Task: estimate the r²SCAN with HSE06 band edges result for Ca on Sn's site in CaSnO3 (space group Pnma) (remark: further charges may be stable).
Answer: number of unpaired spins in charge state +2 0.00, number of unpaired spins in charge state -1 1 and number of unpaired spins in charge state -2 0.00